Computed values

## low-density a-InGaZnO4 model with ρ = 5.24 g·cm⁻³, In atom (bonded to 5 O; 3.31 Å from the defect) at an O vacancy holding one H (charge +1; as H on metal; the missing O was bonded to 2 In and 2 Zn; nearest metals In at 2.2 Å, Zn at 2.3 Å, Zn at 3.2 Å, In at 3.3 Å and Ga at 3.5 Å)
r²SCAN results
remark: not checked against measurements; a learned potential made the glass; includes a lasting rearrangement of the glass; without the cell's charged background, about 0.2 eV higher per unit of positive charge; with the core hole its sign may differ
initial-state In 1s binding-energy shift (relative to its element's mean in the defect-free film): 0.42 eV
initial-state In 1s binding-energy shift (relative to the same atom without the defect): -0.11 eV